Calculated properties

crystal; space group; system; theory; remark; result
α-quartz SiO2; P3221; Zr on Si's site, charge -1, spin 1/2, about C2 symmetry, nucleus: O with 2 Si at 1.60 to 1.63 Å, 3.56 Å from the atom with the most spin, mean of 2 alike; HSE; a lower, rearranged state exists; "¹⁷O isotropic hyperfine coupling constant -16.6 MHz; A_dip(¹⁷O) (A∥ = A_iso + 2A_dip) -0.81 MHz; C_Q(¹⁷O) -5.48 MHz; η_Q 0.18; integrated spin magnetization in the atom's Voronoi volume 0.026 electrons; s contribution to the site's PAW-sphere spin magnetisation 0.002 electrons"
monoclinic HfO2; P21/c; Mo on Hf's site, charge -1, spin 3/2, about C1 symmetry, nucleus: O with 3 Hf at 2.08 to 2.13 Å, 2.69 Å from the atom with the most spin; DD-PBE0 on HSE06 geometries; -; "¹⁷O isotropic hyperfine coupling constant -11.3 MHz; A_dip(¹⁷O) (A∥ = A_iso + 2A_dip) -1.85 MHz; C_Q(¹⁷O) 1.75 MHz; integrated spin magnetization in the atom's Voronoi volume 0.051 electrons"